r2SCAN+U predicts that CuNi₂SeO₆ (space group P1, #1) has a B0 of 178 GPa.
r2SCAN gives the Sc₄CoZn₃(110) surface (space group Im3̄m, #229) a γ_surf of 1.45 J m-2.
HSE06 gives Al2GeTe (space group I-42d) a static k value of 12.2.
HSE06 gives Pb₃Bi₂Po₂S₄ (space group R3̄m, #166) a calculated minimum direct energy gap of 0.66 eV.
r2SCAN gives ordered PuGa₁.₅Al₀.₅ (space group P6₃/mmc, #194) a solar absorption efficiency of a flat surface of 40 %, a visible light transmittance of a film 10 nm thick of 17.8 %, a plasmonic figure of merit −ε′/ε″ at 555 nm of 0.00 and a power reflection coefficient at 555 nm of 57 %.
r2SCAN predicts that YTiNi (space group P4/nmm, #129) has an enthalpy of formation of -0.31 eV per atom.
HSEsol predicts that ordered AlSb₀.₅As₀.₅ (space group I4̄2d, #122) has a magnetization M of 0.00 μ_B/atom.
PBEsol predicts that CaNiN (space group P42/mmc) has a logarithmically averaged phonon energy ħω_log of 31.4 meV and a λ⟨ω²⟩ of 151 meV².